Simulation summary

| Formula | Case | Method | Remark | Result |
|---|---|---|---|---|
| oxygen vacancy (V_O) close to the interface between amorphous SiO$_2$ and amorphous InGaZnO$_4$ (model 2) | interface 1, depth 1.2 Å into a-InGaZnO$_4$, CN(In) = 1, CN(Zn) = 2 | HSE06 | one site in one model; a metastable level; the glass itself may hold the carrier; this method missed its lab check | thermodynamic charge-state transition energy (+1/0) measured from the valence band top of amorphous InGaZnO$_4$ 2.13 eV; trap level (+1/0) below E$_C$ of a-InGaZnO$_4$ 0.50 eV; thermodynamic charge-state transition energy (+1/0) measured from the valence band top of amorphous SiO$_2$ 3.59 eV; trap level (+1/0) below E$_C$ of a-SiO$_2$ 3.88 eV |
| interstitial oxygen near the interface between amorphous Al$_2$O$_3$ and the underlying amorphous InGaZnO$_4$ | depth of 2.3 Å in amorphous InGaZnO$_4$ from interface 1, 2 O neighbor(s) in charge state +2, 2 Ga and 1 Zn neighbor(s) in charge state -2 | r2SCAN | one site in one model; a metastable level in HSE06; the glass itself may hold the carrier; includes a wider rearrangement of the stack; the defect moves or rebonds away from this site; not converged with the cell's size; the same calculation in HSE06 missed its lab check | thermodynamic charge-state transition energy (-1/-2) measured from the valence band top of amorphous InGaZnO$_4$ 0.79 eV |